Computed values

With r2SCAN with HSE06 band edges, we obtain for a substitutional Sr dopant (Sr_Si) in diamond cubic elemental silicon (space group Fd-3m) (in the growth limit that most favours this defect) a ΔHf (EF = E_VBM + Eg/2) of 4.58 eV.

With r2SCAN with HSE06 band edges, we obtain for an In self-interstitial (In_i) in Rh2O3(II)-type diindium trioxide (in the growth limit that most favours this defect) (remark: further charges may be stable) a ΔHf (EF = E_VBM + Eg/2) of 0.30 eV.

Calculations on Mg-site Ho (Ho_Mg) in hexagonal rubidium magnesium trifluoride (Wyckoff position 2a at (0, 0, 0), chemical potentials most favourable to the defect) with r2SCAN with HSE06 band edges yield a ΔHf (EF = E_VBM + Eg/2) of -1.43 eV.

With r2SCAN with HSE06 band edges, we obtain for an O-on-F antisite defect (O_F) in niocalite Ca7NbSi4O17F (in the growth limit that most favours this defect) a ΔHf (EF = E_VBM + Eg/2) of 0.16 eV.

With r2SCAN with HSE06 band edges, we obtain for O-site Cl (Cl_O) in magnesium orthogermanate (space group Imma) (8i site, fractional coordinates 0.22, 0.25, 0.0, growth regime where this defect forms most readily) (remark: further charges may be stable) a ΔHf (EF = E_VBM + Eg/2) of 1.01 eV.

With r2SCAN with HSE06 band edges, we obtain for Al on Ga's site in Ga2O3 (space group Pbcn) (in the growth that favours it most) a ΔHf (EF = E_VBM + Eg/2) of 0.41 eV.

Calculations on a W interstitial (W_i) in C-type scandium sesquioxide (in the growth limit that most favours this defect) with r2SCAN with HSE06 band edges (remark: further charges may be stable) yield a ΔHf (EF = E_VBM + Eg/2) of 4.83 eV.

With r2SCAN with HSE06 band edges, we obtain for Mo-site Nb (Nb_Mo) in ZnMo2O7 (space group P2_1) (Wyckoff position 2a at (0.39, 0.62, 0.34), chemical potentials most favourable to the defect) (remark: further charges may be stable) a ΔHf (EF = E_VBM + Eg/2) of 1.61 eV.

With r2SCAN+rVV10 with HSE06 band edges, we obtain for Ga-site Mg (Mg_Ga) in In2GaF5 (space group C2/c) (in the growth limit that most favours this defect) (remark: further charges may be stable) a ΔHf (EF = E_VBM + Eg/2) of 0.59 eV.

Calculations on Cl on O's site in BaSr2O3 (space group P-3m1) (site 1b at 0 0 0.5, in the growth that favours it most) with r2SCAN with HSE06 band edges (remark: further charges may be stable) yield a ΔHf (EF = E_VBM + Eg/2) of -0.26 eV.

With r2SCAN with HSE06 band edges, we obtain for O-site Cl (Cl_O) in m-lanthanum orthoniobate (8f site at (0.24, 0.47, 0.18), most favorable growth conditions for the defect) (remark: further charges may be stable) a ΔHf (EF = E_VBM + Eg/2) of 0.69 eV.

With r2SCAN with HSE06 band edges, we obtain for Ge-site Al (Al_Ge) in barium fluorogermanate (space group R-3m) (in the growth limit that most favours this defect) (remark: further charges may be stable) a ΔHf (EF = E_VBM + Eg/2) of -0.83 eV.